| crystal | space group | theory | color coordinate L* | a* | CIE 1976 b* coordinate | chroma C* |
|---|---|---|---|---|---|---|
| CuCaGe | P-6m2, no. 187 | r2SCAN | 73 | 9 | -7 | 12 |